amorphous SiO$_{2}$ with 4.1 × 10¹⁴ F atoms/cm², etch step (*O)2SiF2 + COF2(g) → (*O)SiF3 + *OCOF (COF2 breaking the Si-O back bond; once the site has reacted with 1 HF), attack on the 1.60 Å bond of the Si with pre-reaction bonds to F (1.56, 1.57 Å) and O (1.60, 1.60 Å), in a cell of 1.45 nm² by transition-state theory on RPBE//r2SCAN+rVV10 (remark: r2SCAN+rVV10 missed its lab check on barriers; one patch of a glass that a learned potential made; one site of one small amorphous model; the surface is metastable, as it has a lower form) => log10 of the rate of crossing the barrier in s⁻¹ (from the gas at 1 Torr, per free site, 25 °C) -40.7, log10 of the rate of crossing the barrier in s⁻¹ (from the gas at 1 Torr, per free site, 250 °C) -23.1, log10 of the rate of crossing the barrier in s⁻¹ (from the gas at 1 Torr, per free site, 600 °C) -13.5